Simulation summary

We ran r²SCAN+rVV10 on a (100) slab of Gd₄As₃ (gadolinium arsenide) [I4̄3d] and found that its surface energy per unit area is 1.24 J m⁻². When a (001) slab of intermetallic Ta₄Ni₉Cu₃ [Pmm2] (treated as non-magnetic) is calculated with PBEsol, the surface energy per unit area is 2.39 J m⁻². When a (101̄0) slab of Nb₂CAs MAX phase [P6₃/mmc] is calculated with r2SCAN, the surface energy per unit area is 1.78 J m⁻². We ran r²SCAN+rVV10 on a (102) slab of MgCdZn₂Te₄ (magnesium cadmium zinc telluride) [I4̄] and found that its surface energy per unit area is 0.42 J m⁻². When the (110) surface of Ba8AgTa7O16N8 [P4mm] is calculated with r2SCAN, the surface energy per unit area is 0.93 J m⁻². We ran r2SCAN on a (101) slab of intermetallic SrAuCd [Pnma] and found that its surface energy per unit area is 0.64 J m⁻². We ran r2SCAN on the (001) surface of Hf2TiO6 [P21/c] and found that its surface energy per unit area is 1.35 J m⁻². We ran r2SCAN on a (105) slab of DyPt₂Ge₂ (dysprosium platinum germanide) [I4/mmm] and found that its surface energy per unit area is 0.94 J m⁻².